## amorphous Si3N4 surface with 4.3 NH2 nm⁻² and 4.3 NH nm⁻², Si2Cl6 adsorbed, 1.16 nm² periodic slab model
r2SCAN+rVV10 results
remark: includes a surface proton's move; one patch of a glass that a learned potential made; the slab has a lower form
shortest Si–N distance between the molecule and the surface (Si in the molecule, N in the surface): 1.72 angstrom
shortest Cl–H distance between the molecule and the surface (Cl in the molecule, H in the surface): 2.25 angstrom
maximum Si-Cl bond elongation upon adsorption: 13 %
Bader net charge of the adsorbate: -0.10 e